Relaxed structures from a DFT study of interstitial O near the interface of Al2O3 on GaN(0001)

They can include metastable forms and reference structures, such as a clean host or a free molecule. Learned potentials proposed many of the starting structures, and made any amorphous part.

A periodic cell (Al52Ga75H4N75O80, charge -2), relaxed in HSE06:
286
Lattice="11.4785 0 0 -0.4415 11.47 0 -0.3313 -0.3754 23.6772" pbc="T T T"
N 5.616 3.244 0.027
N 2.557 4.012 0.04
N 0.812 10.097 0.011
N 8.77 2.455 0.148
N 7.896 5.494 0.1
N 0.361 1.697 0.198
N 10.998 4.78 0.172
N 4.751 6.29 0.221
N 10.078 7.828 0.221
N 6.986 8.563 0.174
N 3.929 9.389 0.183
N 6.561 0.179 0.252
N 1.709 7.072 0.251
N 9.192 10.895 0.264
Ga 5.183 1.493 0.671
Ga 2.186 2.211 0.678
Ga 7.376 3.733 0.695
Ga 4.336 4.477 0.746
Ga 2.565 10.647 0.706
Ga 8.329 0.723 0.849
Ga 10.498 3.007 0.792
Ga 1.273 5.247 0.798
Ga 9.611 6.018 0.799
Ga 6.577 6.755 0.775
Ga 3.498 7.605 0.824
Ga 0.355 8.364 0.794
Ga 8.725 9.08 0.844
Ga 5.691 9.834 0.828
Ga 10.993 11.341 0.781
N 5.2 1.441 2.675
N 2.13 2.21 2.663
N 10.523 2.972 2.741
N 7.416 3.726 2.702
N 4.319 4.494 2.723
N 1.254 5.267 2.745
N 6.548 6.789 2.744
N 0.368 8.334 2.745
N 2.554 10.631 2.691
N 10.974 11.377 2.732
N 8.309 0.687 2.782
N 9.638 6.023 2.757
N 3.448 7.577 2.765
N 8.749 9.089 2.785
N 5.665 9.857 2.77
Ga 3.445 0.94 3.333
Ga 5.653 3.218 3.331
Ga 6.525 0.186 3.366
Ga 0.376 1.696 3.355
Ga 8.744 2.48 3.375
Ga 2.567 3.978 3.362
Ga 10.965 4.755 3.383
Ga 7.862 5.502 3.357
Ga 4.775 6.279 3.352
Ga 1.686 7.052 3.386
Ga 10.079 7.809 3.383
Ga 6.98 8.57 3.392
Ga 3.882 9.368 3.366
Ga 0.813 10.112 3.384
Ga 9.2 10.878 3.386
N 6.529 0.177 5.318
N 3.429 0.933 5.299
N 0.359 1.685 5.315
N 8.752 2.462 5.332
N 5.65 3.222 5.297
N 2.547 3.978 5.322
N 10.955 4.745 5.339
N 7.861 5.513 5.314
N 4.766 6.288 5.311
N 1.672 7.039 5.338
N 10.075 7.804 5.336
N 6.98 8.583 5.34
N 3.874 9.355 5.32
N 0.794 10.099 5.335
N 9.197 10.872 5.338
Ga 5.193 1.443 5.942
Ga 7.416 3.733 5.949
Ga 4.321 4.498 5.926
Ga 6.538 6.791 5.946
Ga -0.078 -0.092 5.989
Ga 8.302 0.672 5.959
Ga 2.111 2.197 5.977
Ga 10.521 2.958 5.976
Ga 1.234 5.257 5.99
Ga 9.623 6.019 5.964
Ga 3.44 7.564 5.951
Ga 0.355 8.316 5.987
Ga 8.755 9.084 5.973
Ga 5.644 9.862 5.952
Ga 2.552 10.624 5.97
N -0.074 -0.108 7.944
N 8.3 0.655 7.908
N 5.174 1.441 7.887
N 2.093 2.195 7.936
N 10.523 2.943 7.932
N 7.416 3.731 7.897
N 4.307 4.506 7.868
N 9.615 6.011 7.912
N 6.539 6.803 7.89
N 3.427 7.564 7.9
N 0.352 8.301 7.938
N 8.765 9.076 7.919
N 5.632 9.866 7.896
N 2.534 10.617 7.916
N 1.219 5.253 7.957
Ga 6.513 0.187 8.539
Ga 8.743 2.441 8.535
Ga 5.63 3.229 8.493
Ga 4.768 6.29 8.498
Ga 6.976 8.604 8.52
Ga 3.864 9.353 8.543
Ga 3.417 0.922 8.576
Ga 0.343 1.658 8.636
Ga 2.566 3.974 8.556
Ga 10.909 4.736 8.586
Ga 7.847 5.523 8.554
Ga 1.68 7.043 8.589
Ga 10.069 7.778 8.59
Ga 0.791 10.072 8.614
Ga 9.196 10.86 8.584
N 5.617 3.252 10.411
N 4.774 6.304 10.42
N 6.974 8.65 10.447
N 6.482 0.228 10.474
N 3.382 0.915 10.52
N 8.741 2.439 10.464
N 2.586 3.97 10.515
N 10.876 4.726 10.548
N 7.816 5.53 10.505
N 10.071 7.743 10.533
N 3.845 9.363 10.479
N 9.209 10.854 10.526
N 0.326 1.617 10.624
N 1.701 7.012 10.566
N 0.796 10.003 10.568
Ga 7.388 3.712 11.019
Ga 5.146 1.502 11.123
Ga 4.364 4.545 11.09
Ga 1.211 5.206 11.051
Ga 6.507 6.855 11.081
Ga 3.492 7.578 11.112
Ga 8.754 9.075 11.12
Ga 5.623 9.91 11.076
Ga 8.273 0.655 11.158
Ga 2.104 2.201 11.209
Ga 10.465 2.92 11.177
Ga 2.526 10.604 11.208
Ga 9.543 6.009 11.279
Ga 0.34 8.22 11.265
Ga -0.52 11.246 11.299
H 8.284 0.584 12.69
O 7.28 3.374 12.816
O 6.548 7.336 12.844
O 4.8 1.874 12.885
O 4.713 4.752 12.95
O 1.018 5.045 12.874
O 3.896 7.512 12.906
O 9.003 8.873 12.93
O 5.318 10.005 12.879
O 1.782 2.463 13.019
O 10.346 3.029 13.094
O 9.088 6.091 13.112
O 0.236 7.843 13.146
O -0.272 10.655 13.084
O 2.511 10.824 13.078
Al 5.549 3.254 13.717
Al 8.074 7.551 13.742
Al 8.639 2.922 13.9
Al 0.435 3.638 13.878
Al 5.308 8.392 13.871
Al 4.124 10.919 13.925
Al 4.048 6.098 13.953
Al 0.797 6.382 14.012
Al 10.514 9.167 14.04
Al 1.076 11.073 14.354
Al 2.742 2.319 14.506
O 8.604 1.313 14.681
O 2.427 6.197 14.76
Al 9.429 5.708 14.899
O 6.928 8.626 14.85
O 4.203 9.451 14.943
O 5.485 0.498 15.004
O 4.074 3.419 14.976
O -0.264 5.25 14.968
O 9.746 7.65 15.008
O 6.701 2.977 15.106
O 5.078 6.849 15.142
O 0.34 0.731 15.191
O 2.993 0.682 15.199
O 8.969 4.027 15.185
O 9.383 10.252 15.174
O 1.331 3.061 15.345
O 0.659 9.562 15.271
Al 10.063 0.507 15.379
O 7.607 6.053 15.394
Al 6.984 1.204 15.563
Al 7.859 9.726 15.871
Al 7.411 4.298 16.19
Al 6.569 7.266 16.321
Al 4.456 0.878 16.504
Al 2.411 6.54 16.494
O 7.235 11.186 16.539
Al 0.517 1.963 16.617
Al 4.062 9.247 16.64
Al 4.176 3.893 16.68
O 10.19 1.498 16.818
O 0.701 6.759 16.83
Al 9.657 7.814 16.783
O 2.644 8.24 16.847
Al 0.955 8.957 16.925
O 8.065 8.438 17.022
O 5.79 4.356 17.136
Al -0.251 5.279 17.128
O 9.628 6.069 17.052
O 6.107 1.494 17.166
O 5.391 8.33 17.29
O 3.726 2.332 17.367
O -0.081 3.536 17.407
O 3.122 5.199 17.38
O 10.749 8.929 17.546
O 3.945 10.817 17.454
O 8.389 3.999 17.723
Al 9.5 2.643 17.995
O 6.835 6.41 17.979
Al 7.134 0.47 18.067
O 1.308 1.377 18.112
O 1.574 9.857 18.477
Al 8.478 5.892 18.589
O 8.46 1.311 18.76
Al 5.992 4.823 18.892
Al 5.308 7.627 18.903
O -0.255 5.162 19.043
Al 3.536 2.403 19.136
Al 1.487 -0.014 19.172
Al 10.182 9.276 19.235
Al 0.404 3.458 19.268
O 9.603 7.298 19.331
Al 4.092 10.655 19.324
O 5.888 10.923 19.257
O 2.242 3.67 19.399
Al 2.956 5.386 19.373
O 4.648 6.041 19.361
O 1.778 6.742 19.44
O 3.855 8.823 19.421
O 8.625 10.218 19.407
O -0.668 11.019 19.397
O 10.513 2.333 19.48
O 3.405 0.638 19.598
Al 9.853 0.599 19.639
Al 2.052 8.493 19.642
O 4.985 3.382 19.653
Al -0.142 6.72 19.828
O 7.508 5.074 19.895
Al 7.054 9.827 19.938
O 6.499 8.219 20.017
O 0.165 8.529 20.114
O 1.609 -0.253 21.131
O 0.551 3.638 21.274
O 3.053 5.197 21.315
O 4.011 10.655 21.325
O 9.357 0.677 21.413
O 6.765 2.102 21.423
O 3.484 2.336 21.471
Al 5.323 3.037 21.517
O 10.796 6.226 21.521
O 2.089 8.689 21.473
Al 3.202 0.481 21.625
O 9.013 3.848 21.669
O 5.789 4.797 21.741
Al 7.589 5.102 21.704
O 10.016 9.257 21.696
Al 0.51 9.606 21.715
O 7.224 9.831 21.707
Al 2.262 3.676 21.794
O 7.989 6.909 21.774
O 4.857 7.653 21.807
Al 8.387 2.15 21.927
Al 6.642 8.099 21.894
Al 10.647 4.475 21.98
Al 4.482 5.928 22.029
Al 9.63 7.488 22.031
Al 3.714 9.027 21.983
Al 8.794 10.506 22.107
H 6.271 -0.23 22.911
H -0.006 1.304 22.856
H 1.394 6.712 22.91
N 3.117 0.54 23.628

A periodic cell (Al104Ga150H8N150O159), relaxed in HSE06:
571
Lattice="11.037 11.47 0 -11.92 11.47 0 -0.3313 -0.3754 23.6772" pbc="T T T"
N 0.791 10.089 0.041
N -8.473 12.378 0.004
N -6.317 14.717 0.001
N 2.532 4.02 0.083
N -0.521 4.792 0.14
N -3.617 5.504 0.055
N 6.961 8.569 0.135
N -3.174 13.926 0.124
N 8.298 13.94 0.122
N 2.081 15.469 0.086
N -0.96 16.267 0.111
N -4.061 16.953 0.058
N -1.863 19.348 0.102
N 0.385 21.611 0.112
N 0.346 1.71 0.209
N 4.749 6.272 0.187
N -4.525 8.558 0.16
N -7.578 9.377 0.184
N 3.904 9.365 0.188
N 6.102 11.647 0.224
N -0.108 13.161 0.2
N 4.303 17.742 0.178
N 1.242 18.544 0.236
N 1.682 7.069 0.265
N -1.44 7.835 0.305
N -2.327 10.889 0.292
N 9.181 10.915 0.265
N -5.377 11.648 0.253
Ga 2.545 10.626 0.741
Ga -6.743 12.969 0.702
Ga 4.716 12.955 0.671
Ga -9.75 13.683 0.714
Ga 1.715 13.66 0.708
Ga -4.556 15.207 0.697
Ga 6.909 15.215 0.682
Ga -2.333 17.531 0.727
Ga -1.004 3.019 0.782
Ga 1.229 5.25 0.81
Ga -1.903 6.008 0.814
Ga -4.926 6.754 0.781
Ga 3.481 7.58 0.827
Ga 0.338 8.361 0.839
Ga 8.709 9.086 0.81
Ga -5.813 9.833 0.833
Ga 5.671 9.832 0.818
Ga -8.901 10.653 0.788
Ga -0.515 11.34 0.801
Ga 7.863 12.205 0.84
Ga -1.444 14.494 0.772
Ga -7.6 15.944 0.762
Ga 3.865 15.944 0.755
Ga 0.784 16.723 0.792
Ga -5.356 18.231 0.763
Ga 3.035 19.055 0.817
Ga -0.122 19.839 0.779
Ga -0.948 22.84 0.831
Ga -2.8 9.086 0.893
Ga -3.615 12.204 0.865
N 2.117 2.212 2.686
N -0.977 2.98 2.731
N 4.31 4.497 2.725
N -4.952 6.792 2.74
N 6.533 6.797 2.724
N -8.926 10.634 2.738
N 2.539 10.626 2.708
N -0.527 11.38 2.744
N -6.729 12.921 2.688
N 4.741 12.917 2.662
N 1.669 13.676 2.677
N -1.418 14.454 2.724
N -4.518 15.204 2.692
N 6.95 15.204 2.681
N 3.861 15.966 2.717
N 0.787 16.742 2.735
N -2.301 17.513 2.703
N -0.096 19.809 2.731
N 1.228 5.269 2.752
N -1.869 6.02 2.763
N 3.437 7.569 2.762
N 0.351 8.336 2.775
N -2.76 9.095 2.816
N 8.733 9.097 2.755
N -5.832 9.86 2.771
N 5.649 9.862 2.755
N 10.955 11.39 2.76
N -3.63 12.167 2.791
N 7.847 12.166 2.769
N 2.992 19.043 2.755
Ga 2.989 12.41 3.341
Ga -6.275 14.696 3.346
Ga 5.194 14.69 3.333
Ga -4.066 16.984 3.339
Ga 0.356 1.711 3.371
Ga 2.552 3.986 3.37
Ga -0.537 4.757 3.392
Ga -3.643 5.503 3.366
Ga 4.769 6.282 3.356
Ga 1.672 7.051 3.397
Ga -1.423 7.808 3.395
Ga -4.526 8.572 3.413
Ga 6.969 8.579 3.379
Ga -7.606 9.36 3.387
Ga 3.872 9.364 3.368
Ga 0.795 10.118 3.403
Ga -2.3 10.888 3.406
Ga 9.176 10.883 3.384
Ga -5.41 11.659 3.38
Ga 6.067 11.661 3.36
Ga -8.483 12.42 3.363
Ga -0.091 13.175 3.36
Ga -3.19 13.96 3.38
Ga 8.282 13.958 3.369
Ga 2.102 15.453 3.359
Ga -0.985 16.24 3.366
Ga 4.315 17.749 3.36
Ga 1.222 18.526 3.378
Ga -1.862 19.286 3.371
Ga 0.354 21.583 3.393
N 0.347 1.698 5.326
N 2.541 3.988 5.328
N -0.538 4.752 5.345
N -3.636 5.518 5.318
N 4.761 6.294 5.311
N 1.663 7.045 5.344
N -1.42 7.81 5.345
N 6.971 8.593 5.329
N -7.612 9.356 5.335
N 3.867 9.36 5.32
N 0.781 10.109 5.347
N 9.182 10.881 5.335
N -5.404 11.652 5.329
N 6.076 11.656 5.311
N -8.496 12.41 5.319
N 2.98 12.409 5.302
N -0.098 13.166 5.319
N -3.181 13.941 5.337
N 8.295 13.943 5.326
N -6.276 14.698 5.306
N 5.196 14.696 5.294
N 2.093 15.456 5.319
N -0.983 16.226 5.327
N -4.067 16.992 5.3
N 4.311 17.76 5.315
N 1.217 18.517 5.331
N -1.859 19.283 5.326
N 0.342 21.575 5.34
N -4.518 8.588 5.356
N -2.298 10.883 5.354
Ga 4.317 4.505 5.929
Ga 6.535 6.802 5.937
Ga 3.433 7.571 5.947
Ga 5.638 9.872 5.947
Ga 4.742 12.919 5.946
Ga 3.868 15.969 5.927
Ga -0.091 -0.085 5.983
Ga 2.103 2.205 5.981
Ga -0.975 2.966 5.978
Ga 1.222 5.264 5.988
Ga -1.873 6.025 5.967
Ga -4.955 6.795 5.955
Ga 0.342 8.323 5.986
Ga -2.738 9.092 5.978
Ga 8.745 9.094 5.966
Ga -5.847 9.871 5.972
Ga -8.938 10.629 5.977
Ga 2.543 10.632 5.97
Ga -0.533 11.389 5.993
Ga -3.635 12.153 5.972
Ga 7.847 12.153 5.955
Ga -6.732 12.92 5.958
Ga 1.659 13.672 5.973
Ga -1.412 14.44 5.975
Ga -4.512 15.216 5.951
Ga 6.959 15.207 5.953
Ga 0.777 16.735 5.978
Ga -2.31 17.5 5.959
Ga 2.983 19.035 5.953
Ga -0.101 19.793 5.982
N 2.094 2.201 7.941
N -0.967 2.955 7.937
N -4.074 3.738 7.904
N 4.313 4.515 7.873
N -1.879 6.019 7.916
N -4.948 6.811 7.901
N 6.541 6.82 7.886
N -8.062 7.569 7.904
N 3.424 7.576 7.896
N 0.342 8.312 7.939
N -2.724 9.089 7.928
N -5.856 9.883 7.92
N 5.632 9.884 7.894
N -8.951 10.624 7.927
N 2.528 10.63 7.918
N -11.998 11.373 7.94
N -3.638 12.139 7.928
N 7.852 12.142 7.909
N -6.747 12.921 7.906
N 4.73 12.92 7.893
N 1.649 13.669 7.935
N -1.404 14.424 7.94
N -4.51 15.215 7.904
N 3.864 15.977 7.873
N -2.316 17.493 7.914
N -0.1 19.782 7.938
N -3.158 20.563 7.918
N 1.213 5.261 7.958
N -0.524 11.374 7.95
N 0.768 16.73 7.954
Ga -2.747 2.455 8.538
Ga 2.569 3.983 8.536
Ga -6.721 6.294 8.492
Ga 4.769 6.307 8.482
Ga -4.511 8.614 8.52
Ga 6.975 8.622 8.511
Ga -7.624 9.356 8.547
Ga 3.863 9.368 8.528
Ga 6.071 11.673 8.544
Ga -3.186 13.925 8.536
Ga -6.289 14.705 8.507
Ga 5.185 14.701 8.509
Ga 2.12 15.448 8.54
Ga 0.339 1.669 8.616
Ga -0.579 4.75 8.576
Ga -3.642 5.525 8.557
Ga 1.675 7.057 8.569
Ga -1.419 7.787 8.579
Ga -10.696 10.083 8.61
Ga 0.786 10.082 8.605
Ga -2.292 10.877 8.579
Ga 9.191 10.882 8.572
Ga -5.419 11.672 8.576
Ga -8.5 12.397 8.581
Ga 2.978 12.401 8.578
Ga -0.098 13.137 8.627
Ga -1.02 16.22 8.577
Ga -4.083 17.005 8.553
Ga 1.226 18.523 8.575
Ga -1.859 19.261 8.58
N -6.711 6.309 10.416
N 4.782 6.329 10.406
N 6.986 8.678 10.444
N -6.296 14.721 10.437
N 5.179 14.719 10.441
N -2.742 2.461 10.476
N 2.601 3.979 10.496
N -0.606 4.747 10.55
N -3.672 5.527 10.52
N -1.417 7.751 10.529
N -4.506 8.662 10.453
N -7.639 9.359 10.489
N 3.853 9.384 10.465
N -2.275 10.88 10.527
N 9.217 10.89 10.522
N -5.456 11.718 10.536
N 6.052 11.724 10.489
N -8.528 12.386 10.536
N 2.955 12.394 10.535
N -3.184 13.926 10.474
N 2.144 15.444 10.503
N -4.118 17.01 10.519
N -1.857 19.227 10.538
N 0.333 1.637 10.607
N 1.698 7.027 10.554
N -10.686 10.017 10.578
N 0.798 10.013 10.567
N -0.104 13.097 10.63
N -1.053 16.214 10.557
N 1.241 18.494 10.561
Ga 1.221 5.215 10.999
Ga -4.532 15.192 11.039
Ga 0.772 16.683 11.013
Ga -1.007 2.934 11.139
Ga -4.095 3.715 11.057
Ga 4.376 4.566 11.062
Ga -4.979 6.861 11.061
Ga 6.505 6.887 11.074
Ga -8.003 7.57 11.097
Ga 3.489 7.6 11.07
Ga -2.719 9.099 11.086
Ga 8.771 9.118 11.089
Ga -5.864 9.911 11.08
Ga 5.626 9.937 11.061
Ga -1.45 14.396 11.14
Ga 3.921 16.019 11.078
Ga 2.111 2.211 11.162
Ga 0.332 8.23 11.238
Ga -8.949 10.603 11.209
Ga 2.534 10.609 11.199
Ga -3.647 12.143 11.169
Ga 7.839 12.148 11.168
Ga -6.804 13.002 11.188
Ga 4.708 12.977 11.162
Ga 1.676 13.677 11.194
Ga -1.95 6.021 11.268
Ga -11.99 11.277 11.292
Ga -0.519 11.253 11.29
Ga -2.396 17.497 11.261
Ga -0.11 19.706 11.254
H -3.597 12.118 12.709
H 7.889 12.114 12.709
O 1.099 5.002 12.829
O -4.929 7.35 12.83
O 6.579 7.442 12.833
O -7.647 7.447 12.906
O 3.896 7.556 12.869
O -2.44 8.926 12.91
O -6.192 9.94 12.894
O 5.312 10.067 12.87
O -4.605 14.834 12.862
O 6.866 14.82 12.881
O 4.281 16.195 12.933
O -7.116 16.294 12.9
O 0.654 16.504 12.855
O -2.831 20.454 12.925
O 1.837 2.412 12.995
O 4.381 13.317 12.965
O -7.23 13.499 12.959
O 1.421 13.935 13.037
O -1.069 3.003 13.08
O -2.454 6.122 13.129
O 0.205 7.812 13.132
O -0.272 10.647 13.079
O -8.933 10.812 13.093
O 2.531 10.821 13.08
O -1.516 14.474 13.083
O -2.899 17.631 13.124
O -0.68 22.201 13.1
O -0.214 19.336 13.175
Al -3.376 7.643 13.657
Al -6.307 14.818 13.739
Al -3.783 19.177 13.659
Al 0.555 3.543 13.77
Al -6.224 8.325 13.813
Al 5.284 8.465 13.799
Al 5.156 14.731 13.756
Al 0.091 15.035 13.781
Al -2.742 2.909 13.884
Al 4.065 6.118 13.883
Al 0.853 6.363 13.918
Al -3.197 14.361 13.882
Al -7.349 10.826 13.975
Al 4.143 11.01 13.95
Al 3.541 17.487 13.953
Al 0.387 17.854 13.951
Al -0.939 9.142 14.058
Al -1.341 20.713 14.065
Al 1.115 11.025 14.288
Al -10.348 11.158 14.32
Al -8.965 13.842 14.4
Al 2.398 13.823 14.538
O 2.459 6.2 14.71
O -3.244 12.79 14.744
O -4.553 8.599 14.842
O 8.235 12.822 14.773
O 1.943 17.664 14.837
O -0.265 5.269 14.852
Al -2.118 5.747 14.904
O 6.988 8.656 14.864
O -0.739 16.739 14.866
Al -2.593 17.213 14.882
O -7.278 9.362 15.001
O 4.265 9.492 14.964
O -6.381 11.915 14.969
O 3.669 15.026 15.009
O -7.76 15.082 14.975
O -6.409 6.816 15.057
O 5.078 6.913 15.056
O -1.867 7.629 15.088
O 5.153 11.951 15.055
O 0.008 12.185 15.144
O -2.278 19.09 15.108
O 0.436 0.796 15.21
O -2.51 4.044 15.166
O 0.676 9.519 15.216
O -2.066 10.21 15.179
O 9.464 10.273 15.231
O -8.844 12.198 15.181
O 2.679 12.167 15.192
O -5.24 14.428 15.195
O 6.211 14.457 15.247
O -2.944 15.5 15.162
O 1.448 3.124 15.292
Al -1.757 11.917 15.324
O 0.247 21.121 15.27
Al 9.723 12.009 15.411
O 0.903 14.559 15.354
Al -4.892 12.62 15.561
Al 6.622 12.664 15.64
O -4.401 17.417 15.646
O -3.941 5.968 15.67
Al -3.553 9.63 15.904
Al 7.984 9.668 15.962
Al -5.014 7.314 16.127
Al 6.504 7.342 16.112
Al -4.011 4.251 16.278
Al -4.463 15.678 16.265
Al 2.502 6.535 16.442
O -4.238 11.084 16.524
Al -7.412 12.3 16.477
Al 4.119 12.3 16.531
Al 0.686 2.061 16.618
Al -0.1 5.211 16.647
Al 4.111 9.2 16.649
O 7.328 11.133 16.596
Al 0.189 13.359 16.615
Al 1.914 17.914 16.603
Al -7.481 9.122 16.693
Al -7.592 15.435 16.701
Al 3.924 15.402 16.736
Al -0.668 16.464 16.66
O -1.113 1.566 16.832
O 0.784 6.72 16.778
O 2.674 8.229 16.813
O -1.567 12.786 16.825
O -8.994 8.195 16.911
Al 0.942 8.877 16.858
Al 0.474 20.646 16.949
O -1.708 5.886 16.973
Al -1.922 7.646 17
O -2.235 17.277 17.006
Al -2.326 19.073 16.968
O -3.565 8.29 17.077
O 7.973 8.29 17.1
O 0.275 17.813 17.113
O -5.773 12.889 17.171
O 5.354 8.08 17.347
O 5.747 12.9 17.256
O -8.093 13.836 17.256
O 3.396 13.808 17.296
O -6.002 15.977 17.343
O 3.205 5.223 17.376
O -6.208 8.022 17.355
O -0.766 8.899 17.435
O -7.517 10.744 17.448
O 5.495 15.986 17.374
O 2.822 16.651 17.435
O 0.146 3.691 17.473
O 4.023 10.759 17.495
O -0.521 14.912 17.47
O -1.217 20.351 17.499
O -3.415 15.181 17.725
O -2.95 3.904 17.752
Al -1.935 2.53 18.021
Al -4.775 11.821 18.05
Al -2.309 13.847 17.98
Al 6.766 11.838 18.135
O 1.071 12.811 18.104
O -10.384 12.935 18.136
O 1.518 9.769 18.436
O -9.928 9.935 18.49
Al -2.409 5.409 18.71
O -3.413 12.613 18.73
Al -2.896 16.625 18.701
O 8.039 12.799 18.782
Al -8.618 13.808 18.94
O -1.811 7.242 19.043
Al 2.876 13.755 18.981
O -2.315 18.458 19
Al -6.426 7.678 19.084
Al 5.06 7.688 19.052
Al -1.221 9.284 19.125
O 8.679 10.365 19.242
O -5.582 10.8 19.237
Al 1.094 11.379 19.17
Al -10.353 11.525 19.237
Al -6.049 16.088 19.171
Al 5.476 16.109 19.198
Al -1.627 20.897 19.22
O 5.968 10.759 19.282
O -0.633 10.991 19.328
O 1.695 15.096 19.336
Al 0.346 3.529 19.354
O 2.169 3.704 19.373
O -0.757 4.999 19.43
Al 2.929 5.348 19.376
O -6.793 6.003 19.442
O 4.647 6.01 19.379
O 1.65 6.648 19.43
O -7.749 8.827 19.43
O 3.743 8.815 19.442
O -2.806 10.107 19.392
Al 4.151 10.641 19.386
Al -7.399 10.666 19.352
O -12.067 11.112 19.378
Al -0.114 14.858 19.37
O -1.174 16.353 19.37
Al 2.562 16.712 19.396
O -0.889 2.278 19.455
O -1.358 13.616 19.497
O 1.369 18.056 19.526
O 2.968 12.038 19.6
O -8.507 12.106 19.6
Al 1.488 19.909 19.634
O -3.93 5.21 19.722
Al 1.937 8.448 19.653
Al -2.069 11.933 19.688
Al 9.423 12.068 19.665
O -7.11 14.733 19.661
O 4.353 14.769 19.675
O -4.401 16.574 19.7
Al -0.484 18.016 19.741
Al 7.236 9.625 19.808
Al -0.216 6.685 19.852
O 6.468 8.098 19.941
Al -4.386 9.703 19.887
O -2.701 19.485 19.905
O -0.294 19.814 19.852
O -5.007 8.115 19.955
O 0.101 8.497 20.11
O 1.155 11.155 21.122
O -10.309 11.304 21.192
O 0.547 3.663 21.305
O 3.042 5.174 21.305
O -7.501 10.64 21.326
O 4 10.612 21.342
O 0.1 15.068 21.302
O 2.647 16.536 21.318
O -2.613 12.09 21.419
O 8.902 12.171 21.411
O -5.185 13.576 21.364
O 6.284 13.582 21.359
O 2.038 8.633 21.475
O -9.497 8.741 21.456
O 2.968 13.73 21.546
O -6.14 16.237 21.55
O -1.129 17.745 21.454
O -2.512 3.873 21.598
O -0.717 6.317 21.577
O 7.437 9.665 21.583
O -8.488 13.788 21.582
Al -6.678 14.425 21.567
Al 4.791 14.427 21.574
O -2.947 15.311 21.583
O 5.375 16.248 21.555
Al -3.875 5.141 21.665
O -3.478 6.932 21.741
O -6.684 7.648 21.748
O 4.83 7.636 21.75
O -4.26 9.768 21.655
Al 2.727 11.904 21.668
Al -8.712 11.973 21.712
Al -4.34 16.555 21.685
O -1.707 20.907 21.678
O -1.464 9.259 21.762
Al 0.472 9.581 21.767
O -3.959 18.306 21.769
Al -2.305 19.046 21.849
Al 2.244 3.671 21.863
Al -0.867 4.522 21.938
Al 6.645 8.048 21.869
Al -4.87 8.077 21.9
Al -3.571 13.596 21.914
Al 7.897 13.631 21.913
Al 1.794 15.078 21.877
Al -1.303 15.982 21.909
Al 0.099 21.233 21.898
Al 4.476 5.902 22.009
Al -7.843 9.024 22.002
Al 3.664 8.991 22.007
Al 4.041 17.361 21.994
Al 8.859 10.539 22.123
Al -1.869 7.53 22.158
Al -2.726 10.471 22.151
H -0.007 1.313 22.868
H 1.351 6.722 22.924
H -5.675 11.245 22.911
H 5.794 11.25 22.881
H -0.462 12.766 22.859
H 0.906 18.182 22.895
N 2.649 11.979 23.652
N 4.812 14.342 23.661
